Calculated properties

We ran PBE on BaGeMoO6 (P312, #149) and found that its calculated smallest direct gap is 1.648 eV.